r2SCAN meta-GGA gives HfTa₄Mo₅ (R-3m, no. 166) a theoretical electronic band gap of 0.00 eV.